crystal, symmetry, case, experiment, method, remark, γ_surf [J/m2]
rhombohedral ZnNiY2O6, R-3, "(11-20) surface plane, film thickness 10.9 Å", -, CHGNet 0.3.0 (machine-learned potential), -, 0.65
trigonal Ni2Co3Ir, P3m1, "(11-20) surface plane, film thickness 6.4 Å", -, DFT (PBEsol), -, 2.81
CaRhNiSi2, I-4m2, "(100) surface, 4.0 Å film", -, r2SCAN+rVV10, -, 1.75
MgAgCuIn, F-43m, "(110) surface, 9.2 Å film", -, DFT (r2SCAN), "doubtful: the cells may differ in a second way, such as a distortion that only some of them made, so their differences needn't come from the stated change", 0.80
orthorhombic Ru3TiP2, Pmc2_1, "(110) surface plane, film thickness 9.8 Å", -, PET-MAD-S 1.6 (machine-learned potential), -, 2.38
orthorhombic Al5Cu2NiIr2, Amm2, "(010) surface plane, film thickness 4.2 Å", -, DFT (r2SCAN), -, 1.66
Sr2CuFeO3S, P4/nmm, "(100) surface, 7.7 Å film", -, DFT (PBEsol), -, 0.83
monoclinic Na5Cl4Br, C2/m, "(110) surface plane, film thickness 3.8 Å", -, DFT (r2SCAN), -, 0.39
Fr2Se, Fm-3m, "(110) surface, 14.9 Å film", -, DFT (r2SCAN), -, 0.19
monoclinic InCu2SeS2, Cc, "(010) surface plane, film thickness 17.4 Å", -, r2SCAN+D3(BJ)-ATM, -, 0.70
rhombohedral ZrSrPI, R3m, "(11-20) surface plane, film thickness 4.0 Å", -, rMS-RPBEl, doubtful: it includes the strain energy of another functional's geometry, 0.54
orthorhombic PdRbCsSe2, Imm2, "(010) surface plane, film thickness 19.0 Å", -, PET-OMAD-S (machine-learned potential), -, 0.37
RbLaSe2, R-3m, "(11-20) surface, 13.2 Å film", -, PET-OMat-S+D3(BJ) (machine-learned potential), -, 0.68
trigonal Ga2V3TaC2, P3m1, "(11-20) surface plane, film thickness 7.4 Å", -, r2SCAN+D3(BJ)-ATM, doubtful: it includes the strain energy of another functional's geometry, 2.98
tetragonal Co4ZrGe6, I-42m, "(001) surface plane, film thickness 8.5 Å", -, r2SCAN+rVV10, -, 1.55
tetragonal Al5CuRu4, P4/m, "(110) surface plane, film thickness 9.3 Å", -, DFT (PBEsol), -, 3.20
orthorhombic Li3ClI2, Imm2, "(100) surface plane, film thickness 6.4 Å", -, DFT (r2SCAN), -, 0.17
Mg2GeSe4, I-42m, "(101) surface, 5.2 Å film", -, PET-OMat-S (machine-learned potential), -, 0.17
tetragonal GaCd2AgSe4, I-42m, "(100) surface plane, film thickness 9.0 Å", -, DFT (PBEsol), -, 0.57
VO, P4/nmm, "(100) surface, 9.8 Å film", -, WC, doubtful: it includes the strain energy of another functional's geometry, 1.09
LaZnPO, P4/nmm, "(100) surface, 8.0 Å film", -, hybrid DFT (HSE06), -, 0.92
9R Cu, -, "(0001) surface plane, film thickness 12.4 Å", Cu (Fm-3m): mean surface energy = 1.78 J/m², r2SCAN+D3(BJ), -, 2.15
trigonal Al3AgNiPt, P3m1, "(11-20) surface plane, film thickness 7.2 Å", -, DFT (r2SCAN), -, 1.26
tetragonal Pt4Ru5, I4/mmm, "(110) surface plane, film thickness 11.5 Å", -, OFR2, doubtful: it includes the strain energy of another functional's geometry, 2.37